{"formula": "O-precovered Ru(0001) (0.25 ML, hcp sites, 2×2)", "case": "surface Ru atom (bonded to O and 9 Ru, and to C and Ru of the adsorbate; 1.1 Å below the adsorbate-free surface's top heavy atom; one of 2 alike) beside the adsorbed product of the step Ru(dmbd)(CO)3 → Ru(dmbd)(CO)2* + CO* (dmbd = 2,3-dimethylbutadiene), areal coverage of 0.99 per square nanometer", "xc": "r2SCAN ΔSCF on r2SCAN+rVV10 geometries", "remark": "its lab check passed, but had no case like this; the product may have lower forms", "binding energy of the Ru 3d5/2 photoemission line (zero at the Fermi level, calibrated using one measured line) [eV]": 280.08, "Ru 3d5/2 CLS relative to the substrate component [eV]": 0.08, "initial-state contribution to the Ru 3d5/2 core-level shift relative to the substrate peak [eV]": 0.10, "final-state (screening) contribution to the Ru 3d5/2 binding energy shift from the substrate line [eV]": -0.02}
{"formula": "pristine RuAl (110) facet", "case": "surface Ru atom (bonded to H, 6 Al and 4 Ru, and to 2 C of the adsorbate; 0.2 Å above the adsorbate-free surface's top heavy atom; one of 2 alike) beside reacted GaEt3 (split into C2H5Ga (on Al and Ru) and 2 × C2H5 (on Ru)), areal coverage of 1.00 per square nanometer", "xc": "r2SCAN ΔSCF on r2SCAN+rVV10 geometries", "remark": "its lab check passed, but had no case like this; its calibration, in a metal, may not carry over; other products may be lower", "binding energy of the Ru 3d5/2 photoemission line (zero at the Fermi level, calibrated using one measured line) [eV]": 279.15}